Relaxed structures from a DFT study of gaseous PdF(acac); name: (acetylacetonato)fluoropalladium

They can include metastable forms and fragments. An ion may have rearranged or come apart. Learned potentials proposed many of the starting structures.

The neutral form of PdF(acac) (5 C, 1 F, 7 H, 2 O and 1 Pd atoms, singlet), relaxed in ωB97X-D3(BJ):
16
pbc="F F F"
Pd 1.226 1.558 -1.746
F 0.8 2.659 -3.222
C -2.504 0.021 -0.494
C -1.015 0.263 -0.524
O -0.65 1.052 -1.457
C -0.189 -0.364 0.424
C 1.206 -0.227 0.513
C 1.967 -0.962 1.586
O 1.928 0.488 -0.256
H -2.796 -0.673 0.304
H -3.018 0.984 -0.354
H -2.82 -0.38 -1.469
H -0.674 -1.012 1.154
H 2.516 -0.232 2.201
H 1.309 -1.561 2.228
H 2.713 -1.617 1.111

The cation of PdF(acac) (5 C, 1 F, 7 H, 2 O and 1 Pd atoms, charge +1, doublet), relaxed in ωB97X-D3(BJ):
16
pbc="F F F"
Pd 1.219 1.912 -1.536
F 0.698 3.09 -2.843
C -2.494 -0.096 -0.607
C -1.053 0.295 -0.587
O -0.66 1.19 -1.355
C -0.163 -0.403 0.35
C 1.275 -0.18 0.537
C 1.989 -1.01 1.552
O 1.906 0.669 -0.118
H -2.932 0.06 0.393
H -3.038 0.497 -1.352
H -2.583 -1.17 -0.839
H -0.623 -1.173 0.977
H 3.049 -0.732 1.596
H 1.52 -0.871 2.541
H 1.89 -2.077 1.292

The anion of PdF(acac) (5 C, 1 F, 7 H, 2 O and 1 Pd atoms, charge -1, doublet), relaxed in ωB97X-D3(BJ):
16
pbc="F F F"
Pd 1.366 1.675 -1.919
F 1.276 2.91 -3.532
C -2.575 -0.046 -0.379
C -1.084 0.26 -0.52
O -0.776 1.026 -1.454
C -0.205 -0.353 0.42
C 1.198 -0.212 0.48
C 1.939 -0.97 1.577
O 1.94 0.475 -0.272
H -2.802 -0.727 0.455
H -3.118 0.901 -0.235
H -2.935 -0.491 -1.321
H -0.663 -1 1.171
H 2.494 -0.248 2.198
H 1.268 -1.56 2.22
H 2.678 -1.64 1.111
